First-principles data

| formula | symmetry | system | functional | remark | result |
|---|---|---|---|---|---|
| wurtzite GaN | P63mc | Sc on Ga's site next to a vacancy of Ga, net spin 1 μB at charge -2 and 0 μB at charge -3 | HISS | - | offset ΔQ of the potential energy curve minima for charge states -2 and -3 1.70 amu^½ Å; maximum atomic displacement between charge states -2 and -3 0.11 Å |
| monoclinic HfO2 | P21/c | As on O's site, on the O site with 4 Hf neighbours at a mean 2.20 Å, net spin 0 μB at charge +3 and 1 μB at charge +2, in a metastable form at charge +2 | DFT-r2SCAN | it has rearranged away from the named sites; one charge is never the lowest (negative U) | offset ΔQ of the potential energy curve minima for charge states +3 and +2 4.23 amu^½ Å; maximum atomic displacement between charge states +3 and +2 0.37 Å |
| 4H-SiC | - | Cl replacing C, at a hexagonal (h) C lattice site, total spin moment 0 μB in the +3 charge state and 1 μB in the +2 charge state, a metastable rather than ground state in the +3 charge state | DFT-HSE06 | - | offset ΔQ of the potential energy curve minima for charge states +3 and +2 1.35 amu^½ Å; maximum atomic displacement between charge states +3 and +2 0.23 Å |
| α-Al2O3 | No. 167 | Co in an interstitial position, total magnetic moment 2 μB for q = +1 and 1 μB for q = 0 | DD-r2SCAN | one charge is never the lowest (negative U) | offset ΔQ of the potential energy curve minima for charge states +1 and 0 4.54 amu^½ Å; maximum atomic displacement between charge states +1 and 0 0.45 Å |
| InGaZnO4 | P2/m | vanadium (V, which isn't a vacancy) on Ga's site, with its cations ordered, net spin 1 μB at charge +1 and 2 μB at charge 0 | DD-r2SCAN | - | offset ΔQ of the potential energy curve minima for charge states +1 and 0 3.08 amu^½ Å; maximum atomic displacement between charge states +1 and 0 0.30 Å |
| α-quartz SiO2 | P3221 | S on O's site next to a vacancy of O, net spin 1 μB at charge -1 and 0 μB at charge -2, in a metastable form at charge -1 | DFT-HSE06 | the same atoms are lower as another defect; it has rearranged away from the named sites | offset ΔQ of the potential energy curve minima for charge states -1 and -2 9.93 amu^½ Å; maximum atomic displacement between charge states -1 and -2 0.93 Å |
| Si-I | - | Nb in an interstitial position, total magnetic moment 1 μB for q = 0 and 0 μB for q = -1 | DFT-r2SCAN | - | offset ΔQ of the potential energy curve minima for charge states 0 and -1 0.89 amu^½ Å; maximum atomic displacement between charge states 0 and -1 0.06 Å |
| beta-Si3N4 | - | P replacing N, N sublattice position coordinated by 3 Si atoms, mean separation 1.74 Å, total spin magnetization 1 μB (charge state +1), 0 μB (charge state 0), metastable state of the +1 defect | HISS | one charge is never the lowest (negative U) | offset ΔQ of the potential energy curve minima for charge states +1 and 0 3.96 amu^½ Å; maximum atomic displacement between charge states +1 and 0 0.64 Å |
| an O vacancy near the interface of amorphous Al2O3 on amorphous InGaZnO4 | - | 6.4 Å into the amorphous InGaZnO4 from interface 1, at a site bonded to 2 In + 2 Zn | DFT-HSE06 | one site in one model; one charge is only metastable; the glass itself may hold the carrier; the defect moves or rebonds away from this site; not converged with the cell's size; a lower structure may be missing; this method missed its lab check; includes rebonding | total mass-weighted displacement, +2/0 18.5 amu^½ Å |